* reaction NiCp(NO)* → Ni(NO)* + (Cp)* on Ni/Si-terminated NiSi(111) precovered with 2.6 N(CH3)2 per nm², lateral cell area: 1.16 nm²: optB88-vdW//rev-vdW-DF2 (remark: the same calculation in rev-vdW-DF2 missed its lab check on clean surfaces' barriers; the layer rearranges into a higher form than its reference, and a lower one may exist; an adsorbed state may be short-lived; the path may rise further; only an estimate, as no saddle converged) transition-state energy relative to the adsorbed reactant 1.54 eV
* Pca2_1 ZrO₂ (011) slab in vacuum (8 cation layers), 1 adsorbed H₂O per face in a 38 Å² cell, negative face given 1 H⁺ taken from the positive face, polar direction c: r2SCAN+rVV10 (remark: not checked against measurements; the bare film is only metastable; sensitive to the arrangement of H) Δ(E_vac − E_VBM) relative to the bare film (bulk VBM, mean of the two faces) 1.00 eV
* Si₀.₅Ge₀.₅(100) with Si–OH and Ge–H on every dimer, alternating sides along the dimer row, F atom (bonded to Si of the surface; F-surface Si 1.59 Å) of reacted ClF3 (split into Cl (on Si) and 3 × F (on Si)), surface coverage 0.82 nm⁻²: r2SCAN+rVV10 (remark: one random arrangement of the alloy; other products may be lower) height relative to the topmost heavy atom of the surface before adsorption 0.1 Å
* Cu-decorated Σ19 (331)[11̄0] symmetric tilt GB in face-centred cubic Al, at interstitial sites, 5.75 atoms nm⁻² of solute: r²SCAN minimum Cu–Al separation 2.42 Å, min. Cu-Cu interatomic distance, d_min 2.82 Å, segregation-induced normal expansion of the grain boundary, relative to the undecorated boundary 0.53 Å
* Ti₂CN in I4₁/amd, vacancy-mediated Au diffusion, ordered compound, not a random alloy, X_Ti–V_Ti pair (X = migrating atom): r²SCAN (remark: this method missed its lab check; diffusion in real samples may be far faster) Ea for diffusion, equilibrium cv, vs. bulk Ti 8.25 eV
* zircon-type hafnium(IV) silicate, interstitial Zn (Znᵢ), lowest-energy structure on the migration pathway: HSE (remark: not checked against measurements) relaxation volume in charge state 0 13.0 Å³
* Zn₂SnO₄ (P₄₁₂₂) doped with Sb on 6.25% of the Sn sites (7.7×10²⁰ cm⁻³), periodic dopants in the neutral charge state, lattice vectors of the r2SCAN-relaxed undoped host, spin-orbit effects omitted: LAK on r2SCAN geometries (remark: not checked against measurements) EV(doped) − EV(undoped) with the host cores aligned -0.030 eV, spectral weight retained by the valence band edge 98 %, antimony character of the valence band edge 0.0 %, doping-induced conduction band edge shift (aligned at the host cores) -0.087 eV, Bloch character retained by the conduction band edge 99 %, Sb contribution to the conduction band minimum 3.4 %
* clean (100) surface of NiO, reaction Ni* + B(CH3)3(g) → [1 B in Ni's place, with 1 CH3 adsorbed]* + Ni(CH3)2(g) at a top Ni atom (originally bonded to 5 O), A = 1.38 nm² per surface cell: HSE06-D3(BJ)//r2SCAN+rVV10 (remark: not checked against measurements; another spin state is close in energy) ΔE_rxn of the conversion 2.81 eV
* monolayer ZrSSe on monolayer GaSe, Se-Zr-S from the bottom, in AbbA BaC stacking, anion positions in capital letters, lowest plane first, strained to remove the lattice mismatch: rev-vdW-DF2 (remark: not checked against measurements) E_VBM − E_vac (top side) -5.888 eV, vacuum-aligned CBM (top-side vacuum reference) -5.294 eV
* amorphous In-Ga-Zn oxide (In:Ga:Zn = 2:3:1), Ga atom (neighbours O at 1.79, 1.81 and 1.90 Å; H at 1.69 Å; nearest metal Ga at 3.11 Å; 1.69 Å from the defect) at an O vacancy holding two H (charge +2; as one H on metal and a hydroxyl; the missing O was bonded to 2 In and 1 Ga; nearest metals Ga at 1.8 Å, In at 2.1 Å, In at 2.5 Å, Ga at 2.9 Å and Zn at 3.1 Å): r²SCAN (remark: such values missed their lab check; a learned potential made the glass; the sign means little, as η is near 1) nuclear quadrupole coupling constant C_Q of ⁷¹Ga -24.4 MHz, η (EFG) 1
* amorphous In-Ga-Zn oxide (In:Ga:Zn = 1:2:1), O atom (neighbours Ga at 1.86 Å (which has 4 O), Ga at 1.92 Å (3 O), Ga at 1.93 Å (4 O); 2.87 Å from the defect) at an O vacancy holding one H (charge 0; as H on metal; the missing O was bonded to 1 In and 2 Ga; nearest metals Ga at 1.8 Å, Ga at 2.3 Å, Ga at 3.1 Å, In at 3.4 Å and Ga at 3.5 Å): HSE06 on r2SCAN geometries (remark: not checked against measurements; a learned potential made the glass; this form is never the stable one in HSE06) contact hyperfine parameter for O-17 -70.1 MHz, smallest-magnitude principal value of the ¹⁷O hyperfine tensor -59.9 MHz, principal ¹⁷O hyperfine coupling constant of intermediate magnitude -60.2 MHz, ¹⁷O hyperfine tensor eigenvalue of greatest magnitude -90.3 MHz
* rutile (titanium(IV) oxide), Rh on the Ti site (Rh(Ti)), spin state with total moment 3 μB for defect charge +2 and 2 μB for defect charge +1: HSE06 + one-dimensional multiphonon theory (remark: depends on the cell's size; the host also self-traps holes; from an extrapolated curve; other routes probably dominate; such values missed their lab check badly, and real capture can be far faster) direct multiphonon hole capture cross-section at room temperature, charge state +1 7.4e-18 cm², direct multiphonon hole capture cross-section at 150 K, charge state +1 1.9e-18 cm², direct multiphonon hole capture cross-section at 450 K, charge state +1 1.3e-17 cm², hole capture coefficient Cp at room temperature by direct multiphonon capture, initial charge state +1 5.3e-11 cm³/s, thermal activation energy of σp near 300 K, hole capture by the defect in charge state +1 0.04 eV